DFT results

According to r2SCAN+rVV10, the ligand transfer F* + Hacac → acac* + HF, which hands acac to a top Al atom (originally bonded to 6 F) on alpha-AlF3 (01-12), 6-fold coordinated site (simulation cell with a 1.92 nm² cross-section parallel to the surface) (remark: not checked against measurements; the product has a lower form) has an E_rxn, isolated reactants to isolated products of -0.71 eV and a product desorption energy of 1.67 eV.

At the RPBE//rev-vdW-DF2 level, the reaction Mo(cyclo[CCHCHCHCHCH])* → Mo* + cyclo[CCHCHCHCHCH]* on Si-terminated hexagonal MoSi2(10-11) (remark: this method puts whole depositions too far uphill) shows a ΔE_rxn (species adsorbed separately) of 0.99 eV.

According to RPBE//rev-vdW-DF2, the reaction CH3CCH2* → CH2CCH2* + H* on N-terminated ε-TaN(10-11) (remark: not checked against measurements) has a ΔE_rxn (species adsorbed separately) of -0.78 eV.

At the rev-vdW-DF2//r2SCAN+rVV10 level, the reaction Cu(acac)2 → Cu(acac)* + acac* (dissociative adsorption) on clean Ir(111) (cell cross-section 1.02 nm² parallel to the surface) (remark: not checked against measurements) shows a reaction energy relative to the separated reactants of -2.42 eV.

At the RPBE//r2SCAN+rVV10 level, the etch step *MoO2 + *Cl → MoO2Cl(g) (the Mo is an adatom, and takes Cl from the terrace) on Mo(110) with 3.6 Cl per nm² on its terrace (1.12 nm² cell) (remark: not checked against measurements) shows an energy of reaction to the adsorbed products, desorption energy not included of 0.05 eV and a reaction energy, final state the adsorbed product in its most stable form found of 0.02 eV.

At the rev-vdW-DF2//r2SCAN+rVV10 level, the reaction C4H10O3P* → C4H9* + HO3P* at a full inhibitor layer of butylphosphonic acid (bound by BuPO3H2 → PC4H10O3* + H*; 3.8 per nm²) on bare C54 TiSi2(001) surface (cell footprint 1.57 nm²) (remark: r2SCAN+rVV10 missed its lab check on layers' densities and losses; the products may lie far above their lowest places; the slab has a lower form) shows a reaction energy before product desorption of 1.97 eV.

According to r2SCAN+rVV10//rev-vdW-DF2, the reaction CH3CHCHCH2* → CH2CHCHCH2* + H* on Ru(10-11) (remark: not checked against measurements) has a ΔE_rxn (species adsorbed separately) of -0.57 eV.

According to rev-vdW-DF2, CH3O* dissociation to CH3* + O* on the TiN(100) surface exposing both N and Ti (remark: not checked against measurements) has a ΔE_rxn (species adsorbed separately) of 0.04 eV.

At the r2SCAN+rVV10 level, the reaction O-H* + O-Sn(NMe2)3* → (O)2Sn(NMe2)2* + HNMe2 (later ligand exchange; following O-H* + Sn(NMe2)4 → O-Sn(NMe2)3* + HNMe2; the grafted Sn is bonded to one O and one OH of the surface) on hydroxylated wurtzite ZnO(0001) with 5.6×10¹⁴ cm⁻² bridging OH groups (cell cross-section 1.08 nm² parallel to the surface) (remark: not checked against measurements; the polar slab has an unscreened field) shows a reaction energy to the separated products of 0.67 eV, an E_rxn, adsorbed final state, no desorption of -0.27 eV and a desorption energy of the gaseous product of 0.94 eV.

At the HSE06-D3(BJ)//r2SCAN+rVV10 with a ωB97M-V cluster correction level, the etch step (*Si)SiF3 + HF(g) → *SiH + SiF4(g) (HF breaking the last Si-Si back bond; once the site has reacted with 2 HF) on Si(110) with a monolayer of H (one on each outermost Si atom) (computational cell spanning 1.25 nm² in the surface plane) (remark: not checked against measurements; may include the relief of strain in an etched pit) shows an E(separated products) − E(separated reactants) of -2.59 eV, a reaction energy before product desorption (relative to isolated reactants) of -2.83 eV and a desorption energy of the gas-phase product of 0.25 eV.

According to r2SCAN+rVV10//rev-vdW-DF2, the splitting of adsorbed SiO into oxygen and silicon adatoms on the PtSi(011) face terminated by its silicon layer (axes chosen so that b < a < c) (remark: not checked against measurements; the surface itself rearranges) has a ΔE_rxn (species adsorbed separately) of 0.76 eV.

According to RPBE//rev-vdW-DF2, the surface reaction cyclo[C(CH2CH3)(SiI3)CHCHCHCH](ads) → EtCp(ads) + SiI3(ads) on Ru/Si-terminated RuSi(110) (CsCl structure) (remark: not checked against measurements) has a ΔE_rxn (species adsorbed separately) of -0.99 eV.

At the r2SCAN+rVV10 level, the reaction Si-O + HCl → Si-Cl + H-O of one molecule with one Si-O bond in Si36F8O68 model of FSG (SiOF) containing 7 atom % F (at one 1.62 Å bond picked for a low product, with the attacked Si bonded to 1 F and 3 O, and the leaving O to 2 Si at an angle of 135° to the bond) (remark: this method missed its lab check on reaction energies; the glass is a bond-switching model) shows an overall reaction energy from the free gas molecule and guest-free glass to the product (negative if downhill) of -0.24 eV.

According to r2SCAN+rVV10//rev-vdW-DF2, the reaction CHCHC* → CHC* + CH* on Si-terminated Mo3Si(110) (remark: not checked against measurements) has a ΔE_rxn (species adsorbed separately) of 1.03 eV.

At the optB88-vdW//r2SCAN+rVV10 level, the reaction N-H* + RuO4 → N-RuO3(OH)* on a-Si3N4 with 4.3 NH2/nm² and 4.3 NH/nm² (cell footprint 1.16 nm²) (remark: not checked against measurements; its edge-sharing tetrahedra may be unusually reactive; its electronic state is in doubt; one patch of a glass that a learned potential made; the slab has a lower form) shows a reaction energy with the products still adsorbed, referenced to the separated reactants of -0.24 eV.

At the rev-vdW-DF2//r2SCAN+rVV10 level, the etch step (*C)2SiF2 + HF(g) + H2O(g) → (*C)SiF3 + *CH + H2O(g) (HF breaking the Si-C back bond, with H2O as the proton's relay; once the site has reacted with 1 HF) on 4H-SiC(0001):H (1 H per top Si) (computational cell spanning 0.98 nm² in the surface plane) (remark: not checked against measurements; on the hexagonally stacked one of this polytype's two terraces; other bonds change too) shows an E(separated products) − E(separated reactants) of -0.75 eV, a reaction energy before product desorption (relative to isolated reactants) of -0.90 eV and a desorption energy of the gas-phase product of 0.15 eV.

At the RPBE//rev-vdW-DF2 level, the reaction RhCl(PF3)* → Rh(PF3)* + Cl* on Si-terminated MnP-type RhSi(011) (axes b < a < c) (remark: this method puts whole depositions too far uphill) shows a ΔE_rxn (species adsorbed separately) of -0.36 eV.

According to HSE06-D3(BJ)//r2SCAN+rVV10, the reaction pyrrole → NC4H4* + H* (by N-H scission) on amorphous HfO2 with 6.7 OH/nm² (cell footprint 1.19 nm²) (remark: not checked against measurements; one patch of a glass that a learned potential made) has a reaction energy to the adsorbed products relative to the separated reactants (annealed surface) of -0.70 eV.

At the optB88-vdW//r2SCAN+rVV10 level, the reaction O-[C4H12NSi]* + HfCp(OMe)3 → O-Hf(C5H5)(OMe)2* + [C4H12NSi]OMe (HfCp(OMe)3 = (cyclopentadienyl)trimethoxohafnium) at a full inhibitor layer of bis(dimethylamino)dimethylsilane (bound by SiMe2(NMe2)2 + H* → SiC4H12N* + C2H7N; 2.1 per nm²) on amorphous SiO2 with 4.1 OH/nm² (cell footprint 1.45 nm²) (remark: not checked against measurements; one patch of a glass that a learned potential made; the separated products may be too high; the slab has a lower form) shows a ΔE, separated reactants → separated products of -0.05 eV.

According to optB88-vdW//rev-vdW-DF2, the splitting of an adsorbed C2H2 molecule into 2 CH adspecies on Co(0001) (remark: not checked against measurements) has a ΔE_rxn (species adsorbed separately) of 0.42 eV.

According to HSE06-D3(BJ)//r2SCAN+rVV10 with a ωB97M-V cluster correction, the etch step (*Si)2GeCl2 → the surface without it + GeCl2(g) (GeCl2 leaving; once the site has reacted with 1 Cl2) on (100)-(2×1) Si0.5Ge0.5 with one Cl on each dimer atom (initial Ge site coordination: 2 Cl at 2.14/2.24 Å + 2 Si at 2.37/2.46 Å, A_cell = 1.22 nm²) (remark: not checked against measurements; includes the strain of a crowded layer; one random arrangement of the alloy) has an energy of reaction to the adsorbed products, desorption energy not included of 0.85 eV.

According to optB88-vdW//rev-vdW-DF2, cyclopentadiene dehydrogenation (CpH* → (Cp)* + H*) on Si-terminated TaSi2(10-12) (remark: not checked against measurements) has a ΔE_rxn (species adsorbed separately) of 0.13 eV.

According to optB88-vdW//rev-vdW-DF2, HBr* → Br* + H* on Al/Sc-terminated Al3Sc(111) (remark: not checked against measurements) has a ΔE_rxn (species adsorbed separately) of -1.93 eV.

At the optB88-vdW//rev-vdW-DF2 level, AlCl* → Al* + Cl* on Al-terminated RuAl(100) (remark: this method puts whole depositions too far uphill) shows a ΔE_rxn (species adsorbed separately) of -0.11 eV.

According to rev-vdW-DF2//r2SCAN+rVV10, the etch step *WO + *O → WO2(g) (the W is an adatom, and takes O from the terrace) on W(110) with 3.5 O per nm² on its terrace (1.13 nm² cell) (remark: not checked against measurements) has a reaction energy to the separated products of 5.92 eV, an energy of reaction to the adsorbed products, desorption energy not included of 0.24 eV, a product desorption energy of 5.67 eV, a reaction energy, final state the adsorbed product in its most stable form found of -0.51 eV and a ΔE_des of the volatile product from its most stable adsorbed configuration located of 6.43 eV.

According to optB88-vdW//r2SCAN+rVV10, the reaction hexyne → C6H9* + H* (by C-H scission; hexyne = 3-hexyne) on OH-terminated a-MoO3 (4.1 OH/nm²) as a model for molybdenum native oxide (cell footprint 1.46 nm²) (remark: not checked against measurements; one patch of a glass that a learned potential made) has a reaction energy with the products still adsorbed, referenced to the separated reactants of -0.80 eV.

According to optB88-vdW//r2SCAN+rVV10, the reaction O-H* + MoO2Br2 → O-MoO2Br* + HBr at a full inhibitor layer of aniline (bound by aniline + OH* → C6H6N* + H2O; 4.5 per nm²), less one molecule per cell, on amorphous Al2O3 with 7.2 OH/nm² (cell footprint 1.11 nm²) (remark: not checked against measurements; one patch of a glass that a learned potential made; the slab has a lower form) has a ΔE, separated reactants → separated products of 0.59 eV.

At the optB88-vdW//rev-vdW-DF2 level, the decomposition of adsorbed Al(N(CH3)2)(C2H5) to adsorbed Al(C2H5) and N(CH3)2 on aluminum-terminated Al3Ti(110) (remark: this method puts whole depositions too far uphill) shows a ΔE_rxn (species adsorbed separately) of 0.28 eV.

At the r2SCAN+rVV10//rev-vdW-DF2 level, the H-transfer step from adsorbed CCHCHCHCCH2CH2CO to the Rh(111) surface, CCHCHCHCCH2CH2CO* → CCHCHCHCCHCH2CO* + H* (remark: not checked against measurements; the slab's lower magnetic state isn't used) shows a ΔE_rxn (species adsorbed separately) of -0.17 eV.

At the r2SCAN+rVV10//rev-vdW-DF2 level, cleavage of fluorine from surface-bound NbF5, with NbF4 and F both staying adsorbed, on NbSi2(10-12) terminated by silicon (remark: this method puts whole depositions too far uphill) shows a ΔE_rxn (species adsorbed separately) of -0.67 eV.

At the RPBE//rev-vdW-DF2 level, the dissociation of adsorbed Si2Cl6 into 2 adsorbed SiCl3 on Si-terminated TiSi(210) (b < c < a setting) (remark: not checked against measurements) shows a ΔE_rxn (species adsorbed separately) of -1.80 eV.

According to RPBE//rev-vdW-DF2, the reaction Rh(Cp)* + H* → Rh* + CpH* on Al/Rh-terminated RhAl(110) (remark: this method puts whole depositions too far uphill) has a ΔE_rxn (species adsorbed separately) of 1.08 eV.